DFT results

When Ca₇Mg₁₀Al₁₆Te₄₀ [R3] is calculated with HSE06, the computed E_g is 2.35 eV.
We ran r2SCAN+rVV10 on Bi₃Mn₂SbSeS₇ [Cm] and found that its volume per atom is 23.7 A^3/atom.
We ran r²SCAN on Ni₂IrPt₂ [I4mm] and found that its mass per unit volume is 17.43 g/cm³, its formation energy ΔE_cp relative to the most competing phases is 61 meV atom⁻¹, its cohesive energy (E_coh) is 5.60 eV/atom and its Fermi-level density of states is 0.92 per eV per atom.
We ran r²SCAN on HfVGe [I4/mmm] and found that its bulk modulus is 142 GPa.
We ran r2SCANh on Cu8Cd15In8BPS31 [P1] and found that its computed E_g is 1.26 eV.
When a (100) slab of Cu₂Ni₄(TeO₆)(TeO₃)₂ [P2₁2₁2] is calculated with the study of adsorption in HSE06 (starting from r2SCAN's structures), the ΔE_ads(H₂O) at the HSE06 level is -0.37 eV.
When LiGdAg₈Hg₁₄B₈Se₃₂ [P-4] is calculated with r2SCAN+rVV10, the mass per unit volume is 7.09 g/cm³, the formation energy ΔE_cp relative to the most competing phases is 69 meV atom⁻¹ and the cohesive energy (E_coh) is 3.04 eV/atom.
When a (301) slab of KInTe₂ [I4/mcm] is calculated with r2SCAN+rVV10, the surface energy is 0.38 J/m².
We ran HSE06 on RbAlTiO₄ [Pna2₁] and found that its computed E_g is 6.15 eV.
We ran r²SCAN on NaTi3Ru2IrAlBi [I-4m2] and found that its volume per atom is 18.0 A^3/atom.
We ran r²SCAN on Re5RuN2 [P2/m] and found that its surface energy of the most stable facet and termination in the N-rich limit is 1.14 J/m² and its N-rich-limit work function ϕ of the energetically favoured termination of the easiest-to-form face is 6.25 eV.
When BaZn3Al2 [Cmcm] is calculated with r²SCAN, the heat of formation is -0.23 eV/atom.
When YInO3 [Pnma] is calculated with r²SCAN, the magnetic moment is 0.00 μB per atom.
We ran r2SCAN+rVV10 on pyrite-type platinum dibismuthide (spin polarisation off) and found that its computed E_g is 0.00 eV. In the lab, PtBi2 (β, Pa-3) shows a band gap of 0 eV (a metal, no gap).
We ran r²SCAN on Sr₂AuO₃ [C2/m] and found that its bulk modulus is 89 GPa.
We ran the study of adsorption in the RPA (on RPBE's orbitals and structures) on a (001) slab of MgPdAl [Pnma] (sites: 2) and found that its E_top − E_other for CO (RPA, most favorable other site) is -0.12 eV.